LDA predicts that Ru$_{3}$As$_{2}$ (P$\bar{3}$m1) (on the lattice of Ru3P2) has a density of states within about 0.2 eV of the Fermi level of 0.514 states/eV per atom.
r2SCAN gives TaSb$_{4}$ (C2/c) a volume of 28.3 Å³/atom.
LDA gives Zn$_{4}$PbS$_{4}$Te (R3m) a volume of 22.5 Å³/atom.
PBEsol+D3 gives Ga$_{3}$Tl$_{2}$P$_{3}$S$_{3}$ (Pm) a formation energy of -0.31 eV/atom.
rev-vdW-DF2 predicts that LiSi$_{2}$P$_{3}$ (Imm2) (+1.5% shear strain between [001] and [100]) has an energy relative to the unstrained cell of 0.599 meV/atom and a shear stress of 0.665 GPa.
PBEsol gives WPb$_{3}$O$_{6}$ (C2/m) a mean electronic relative permittivity of 7.619 and a long-wavelength refractive index (mean over directions) of 2.760.
r2SCAN gives InAgTi$_{6}$ (Pm$\bar{3}$) a computed band gap of 0.00 eV.
r2SCAN predicts that Cu2GeSTeSe (P21) (remark: doubtful: the gap is so narrow that the bands may be inverted) has a mean electron effective mass of 0.08 m_e.
vdW-DF-cx predicts that GaAl5N5P (P3m1) (+3% biaxial strain in the (0001) plane, other dimensions held) has a density of states within about 0.4 eV of the Fermi level of 0.060 states/eV per atom.
HSE06 gives In2PAs (P3m1) a lowest optical phonon at the zone centre (negative if imaginary) of 31.35 cm⁻¹.
vdW-DF3-opt2 gives Cd$_{2}$SrBa$_{2}$ (P$\bar{3}$m1) a density of states within about 0.2 eV of the Fermi level of 1.246 states/eV per atom.
HSE06 gives AgNiCaSi$_{2}$ (I$\bar{4}$m2) (remark: without LO-TO splitting) a highest zone-center phonon frequency of 386 cm-1.